## Si0.5Ge0.5(100)-(2×1), with one H on each dimer atom, Zr atom (in Cl3Zr; bonded to 3 Cl, and to Si of the surface) of the adsorbed product of the step Si-H* + ZrCl4 → Si-ZrCl3* + HCl, coverage 0.82 per nm²
PBEsol ΔSCF on r2SCAN+rVV10 geometries results
remark: not checked against measurements; one random arrangement of the alloy; the product may have lower forms; less sure, as electrons probably drifted into a level that the hole pulls down; less sure for a transition metal in a compound
core-level Zr 3d5/2 binding-energy shift (relative to Zr bonded to 4 Cl in gaseous ZrCl4): -3.10 eV

## reaction Cu(hfac)(vtms)* → Cu(hfac)* + vtms* on Al-terminated θ-CuAl2(001) precovered with 13.7 H per nm², 1.83 nm² cell, hfac: hexafluoroacetylacetonate, vtms: vinyltrimethylsilane, SiC5H12
r2SCAN+rVV10//rev-vdW-DF2 results
remark: the same calculation in rev-vdW-DF2 missed its lab check on clean surfaces' barriers; the surface itself rearranges; the layer rearranges into a higher form than its reference, and a lower one may exist; it may split as it lands; the barrier may be far too high, as the path may not begin at the reactant's lowest pose; the saddle has no imaginary mode on a rigid slab; may include a further rebuilding of the surface; further bonds break past the saddle
activation barrier from the adsorbed reactant: 1.27 eV

## an N dangling bond (backed by two Si) near the interface of Si2N2O on Si(001), 4.7 Å into the amorphous Si2N2O from interface 2, total charge 0, reaction: N• + H2 → N-H + H
LC-ωPBE results
remark: one path at one site in one model; the released atom ends up bonded, not free; r2SCAN's zero-point terms may not suit the hybrids; not checked against measurements
energy of the transition state relative to the neutral dangling bond alone and H2 in the gas: 0.84 eV

## single V atom adsorbed on Mo(100)
transition-state theory on r2SCAN+rVV10 with PBEsol's prefactor results
remark: this method missed its lab check on barriers; the slab's magnetism may be an artefact
rate per path of hopping in the easiest direction (25 °C): 0.014 s⁻¹
rate per path of hopping in the easiest direction (100 °C): 12 s⁻¹
rate per path of hopping in the easiest direction (250 °C): 25000 s⁻¹
rate per path of hopping in the easiest direction (400 °C): 1.8e+06 s⁻¹

## S(O)$_{2}$(OH)(OOH) + SiH(OH)(GeH$_{3}$)$_{2}$ → H$_{2}$SO$_{4}$ + SiH(OH)(GeH$_{3}$)(OGeH$_{3}$) (in water), purely implicit solvation in pure water, undissociated molecules at 1 M
LC-ωPBE-D3(BJ)/SMD//B3LYP-D4 results
remark: checked against only a few measurements
Gibbs energy of reaction at 25 °C: -474.9 kJ/mol

## surface-hydroxylated m-HfO$_{2}$(001) (7.6 OH_br/nm²), Cl atom (in AlCl2; bonded to Al) of the adsorbed product of the step O-H* + AlCl3 → O-AlCl2* + HCl, surface coverage 0.95 nm⁻²
HSE06 ΔSCF on r2SCAN+rVV10 geometries results
remark: not checked against measurements; the product may have lower forms
core-level Cl 2p3/2 binding-energy shift (relative to Cl bonded to Al in gaseous AlCl3): -2.89 eV

## cubic InP [F-43m], substitutional O on the P site at the In-core 90° Shockley partial, Burgers vector 1/6⟨112⟩, line along ⟨110⟩, glide plane (111), core structure: glide set, with the double-period reconstruction, one defect per 16.7 Å of line
HSE06 on r2SCAN geometries results
remark: the same calculation in r2SCAN missed its lab check in Si; includes the potential of a charged line, which depends on the cell
binding energy to the dislocation (positive if they attract, Fermi level 0.82 eV above the valence band): 1.02 eV
binding energy to the dislocation (positive if they attract, Fermi level 1.35 eV above the valence band): 0.81 eV

## cubic BN [F-43m], Mg atom occupying a B lattice site next to a Mg atom occupying a B lattice site (MgB–MgB), ground-state structure at each charge state q
HSE06 hybrid DFT results
remark: not checked against measurements
change in formation energy at a hydrostatic volume change of -1.5% (charge -1, Fermi level at the valence band top): 771 meV
change in formation energy at a hydrostatic volume change of +1.5% (charge -1, Fermi level at the valence band top): -757 meV
change in formation energy at -2% biaxial strain in the (001) plane in the most favourable orientation (charge -1, Fermi level at the valence band top): 1270 meV
change in formation energy at +2% biaxial strain in the (001) plane in the most favourable orientation (charge -1, Fermi level at the valence band top): -1880 meV
change in formation energy at -1% strain under uniaxial stress along [110] in the most favourable orientation (charge -1, Fermi level at the valence band top): 188 meV
change in formation energy at +1% strain under uniaxial stress along [110] in the most favourable orientation (charge -1, Fermi level at the valence band top): -516 meV

## zincblende AlP, Bi atom occupying a P lattice site (BiP), chemical potentials referenced to the elemental phases
HSE06 hybrid DFT results
remark: not checked against measurements
formation energy with Fermi level in mid gap: 2.22 eV
most stable charge with Fermi level in mid gap: 0.00 e
formation energy with Fermi level at valence band top (charge +1): 2.00 eV
formation energy with Fermi level at valence band top (charge 0): 2.22 eV

## S at the coincidence interface of Mo(110) with Ti(0001), one solute atom per 1.05 nm², matched at 15:14 surface cells, rotated by 0.4°, Ti strained by 1.4% and -0.6%
DFT (PBEsol) results
remark: the same calculation in r2SCAN missed its lab check; an idealized interface, with no sites tried inside the Ti; the partner has distorted; a lower, rearranged form isn't counted
Rice-Wang change in the work of separation per solute atom (negative if embrittling) (solute on the Ti fracture surface): -0.83 eV

## amorphous oxide with a metal composition of In:Ga:Zn = 1:2:1, Ga atom (bonded to 4 O; 3.33 Å from the defect) at an O vacancy (charge +2; the missing O was bonded to 2 In, 1 Ga and 1 Zn; nearest metals Ga at 2.1 Å, In at 2.3 Å, Zn at 2.6 Å, In at 3.1 Å and Zn at 3.3 Å)
r2SCAN meta-GGA results
remark: such values missed their lab check; a learned potential made the glass
quadrupole coupling C_Q of ⁷¹Ga: 14.1 MHz
field-gradient asymmetry η: 0.48

## Cl transfer from adsorbed SiH$_{3}$Cl to the surface, leaving adsorbed SiH$_{3}$, on Si-terminated C54-TiSi$_{2}$(111) already bearing 3.7 N(CH$_{3}$)$_{2}$ per square nanometer, lateral cell area: 1.36 nm²
r2SCAN+rVV10//rev-vdW-DF2 results
remark: the same calculation in rev-vdW-DF2 missed its lab check on clean surfaces' barriers; the layer rearranges into a higher form than its reference, and a lower one may exist
reverse activation barrier from the separately adsorbed products: 0.99 eV
energy of the transition state relative to the gas-phase reactant: 0.47 eV
energy of the transition state less that on the clean surface, both relative to the gas: 0.53 eV